Simulation summary

PBEsol on HSE06 geometries predicts that Ag_Ge in rutile GeO2 in P42/mnm, #136 (charge 0, spin 1/2, about D2h symmetry, nucleus: Ge with 6 O at 1.82 to 1.92 Å, 3.48 Å from the atom with the most spin, mean of 4 alike) has a germanium-73 quadrupole coupling constant (QCC) of 26.8 MHz and a Voronoi spin population of the atom of 0.003 electrons.
PBEsol on HSE06 geometries gives the (Ge_Al + Ca_Al) complex in alpha-Al2O3 (charge -1, spin 1/2, about C3 symmetry, nucleus: Ge with 6 O at 2.02 to 2.05 Å, part of the defect and with the most spin) (remark: this charge is never the stable one) a germanium-73 quadrupole coupling constant (QCC) of 3.23 MHz and a Voronoi spin population of the atom of 0.370 electrons.